Computed values

## LaNiRu (Imma, No. 74)
DFT-PBEsol results
shear modulus G: 36 GPa
modulus of elasticity: 98 GPa

## Y5SiTe4 (I4/m, No. 87)
r²SCAN+rVV10 results
shear modulus G: 36 GPa
modulus of elasticity: 92 GPa

## KCu6O8 (Pmmm, No. 47)
DFT-r2SCAN results
shear modulus G: 24 GPa
modulus of elasticity: 64 GPa

## Sc3AsTe (Pnma, No. 62)
DFT-r2SCAN results
shear modulus G: 52 GPa
modulus of elasticity: 128 GPa

## V4O (P4/nmm, No. 129)
DFT-r2SCAN results
shear modulus G: 64 GPa
modulus of elasticity: 167 GPa

## La2TiRuO6 (P21/c, No. 14)
DFT-r2SCAN results
shear modulus G: 63 GPa
modulus of elasticity: 171 GPa

## Ta3O (C2/m)
DFT-r2SCAN results
shear modulus G: 99 GPa
modulus of elasticity: 262 GPa

## Sr19CuIn12 (Pm)
DFT-r2SCAN results
shear modulus G: 10 GPa
modulus of elasticity: 26 GPa

## Ti3H (R3m)
DFT-r2SCAN results
shear modulus G: 50 GPa
modulus of elasticity: 131 GPa

## NiIrWO6 (Cmm2, No. 35)
DFT-r2SCAN results
shear modulus G: 86 GPa
modulus of elasticity: 228 GPa

## PdZrTe (P4/nmm, No. 129)
DFT-PBEsol results
shear modulus G: 30 GPa
modulus of elasticity: 83 GPa

## Fe8Co11Ge4 (P-42m, No. 111)
DFT-r2SCAN results
shear modulus G: 105 GPa
modulus of elasticity: 268 GPa

## GdAgMg8Hg22Te32 (P-42m, No. 111)
r²SCAN+rVV10 results
shear modulus G: 12 GPa
modulus of elasticity: 33 GPa

## Hf3SiC2 (P63/mmc, No. 194)
DFT-r2SCAN results
shear modulus G: 137 GPa
modulus of elasticity: 332 GPa

## Al12C5S8 (I-4, No. 82)
r²SCAN+rVV10 results
shear modulus G: 64 GPa
modulus of elasticity: 159 GPa

## NaSi3BO8 (P-1)
r²SCAN+rVV10 results
shear modulus G: 51 GPa
modulus of elasticity: 126 GPa